First-principles data

[ωB97M-V//ωB97X-D3(BJ)] gaseous Hf(OMe)3(OMe2), name: (dimethyl ether)trimethoxohafnium (remark: not checked against measurements): electron affinity (adiabatic, anion in loosely held pieces) = 0.14 eV
[PBE0-D3(BJ)//ωB97X-D3(BJ)] gaseous Cu(acac)(NCMe), name: (acetonitrile)(acetylacetonato)copper (remark: not checked against measurements; the ion may have a lower form): EA (adiabatic, to the rearranged anion) = 0.14 eV
[r2SCAN-D4//ωB97X-D3(BJ)] gaseous RuH(CO), name: carbonylhydridoruthenium (remark: not checked against measurements; a ground state's spin is unsure; this method's vertical and adiabatic electronic energies are in an impossible order, so at least one is poor): EA_adiab = 0.68 eV
[r2SCAN-D4//ωB97X-D3(BJ)] gaseous MgCp(vinyl), name: (cyclopentadienyl)(vinyl)magnesium (remark: not checked against measurements; the ion is at best metastable): EA_adiab = 0.07 eV, VDE of the anion = 0.58 eV
[PBE0-D3(BJ)//ωB97X-D3(BJ)] gaseous Mo(EtCp)2, name: bis(ethylcyclopentadienyl)molybdenum: EA_adiab = 0.50 eV
[PBE0-D3(BJ)//ωB97X-D3(BJ)] gaseous Zr(O)H2, name: dihydridooxozirconium: EA_adiab = 1.38 eV
[B2GP-PLYP-D3(BJ)//ωB97X-D3(BJ)] gaseous Mo(MeCp)(CO)2, name: dicarbonyl(methylcyclopentadienyl)molybdenum (remark: this method's mean absolute error is over its lab check's limit): EA_adiab = 1.85 eV
[CCSD(T)//ωB97X-D3(BJ)] gaseous TiH, name: titanium monohydride: EA_adiab = 0.83 eV
[CCSD(T)//ωB97X-D3(BJ)] gaseous MgH(NiPr2), name: (diisopropylamido)hydridomagnesium (remark: not checked against measurements; the ion is at best metastable): EA_adiab = 0.07 eV, VDE of the anion = 0.85 eV
[ωB97M-V//ωB97X-D3(BJ)] gaseous V(SiH3)3, name: tris(silyl)vanadium (remark: not checked against measurements): EA (adiabatic, to the rearranged anion) = 2.74 eV
[B2GP-PLYP-D3(BJ)//ωB97X-D3(BJ)] gaseous RhO2, name: rhodium dioxide (remark: this method's mean absolute error is over its lab check's limit): EA_adiab = 2.45 eV
[B2GP-PLYP-D3(BJ)//ωB97X-D3(BJ)] gaseous GaMe2(PH3), name: dimethyl(phosphine)gallium (remark: not checked against measurements): electron affinity (adiabatic, anion in loosely held pieces) = 0.75 eV, anion VDE (anion is a weakly bound complex of fragments) = 1.36 eV
[ωB97M-V//ωB97X-D3(BJ)] gaseous Pd(dmap), name: (1-dimethylamino-2-propoxo)palladium (remark: not checked against measurements): EA (adiabatic, to the rearranged anion) = 0.76 eV
[r2SCAN-D4//ωB97X-D3(BJ)] gaseous IrCp(vtms)(CO), name: carbonyl(cyclopentadienyl)(vinyltrimethylsilane)iridium (remark: not checked against measurements; the ion is at best metastable; a dipole-bound anion wouldn't show in this basis): EA_adiab = 0.26 eV
[CCSD(T)//ωB97X-D3(BJ)] gaseous SbMe2(NHtBu), name: (tert-butylamido)dimethylantimony (remark: not checked against measurements; the ion is at best metastable): EA_adiab = -0.63 eV, VDE of the anion = 0.75 eV
[ωB97M-V//ωB97X-D3(BJ)] gaseous Ge(OH)(iPr-amd), name: (N,N'-diisopropylacetamidinato)(hydroxo)germanium (remark: not checked against measurements; the ion is at best metastable; a dipole-bound anion wouldn't show in this basis): EA (adiabatic, to the rearranged anion) = -0.04 eV
[ωB97M-V//ωB97X-D3(BJ)] gaseous TiCl3(hfac), name: trichloro(hexafluoroacetylacetonato)titanium (remark: not checked against measurements; far from the other functionals): EA_adiab = 3.27 eV, VDE of the anion = 3.85 eV